{"compound": "As5Ga6Sb", "space_group": "#146", "method": "DFT (PBEsol)", "formation energy [eV per atom]": -0.3}
{"compound": "wurtzite AlP (10-10) surface", "system": "13.4 Å film", "method": "HSE06@PBE", "IP [eV]": 6.2}
{"compound": "GeSi2", "space_group": "#156", "system": "substitutional Bi impurity at the Ge site (site 1 of 4), 1 in 12", "method": "DFT-LDA", "substitutional energy [eV]": 1.6}
{"compound": "C", "space_group": "#166", "observed": "C (fcc): density = 3.515 g/cm³", "method": "rev-vdW-DF2", "a-axis lattice constant [Å]": 2.466, "c lattice constant [Å]": 20.35, "calculated density [g cm⁻³]": 2.234, "mean nearest-neighbour distance [Å]": 1.423, "average layer spacing d_avg [Å]": 3.391}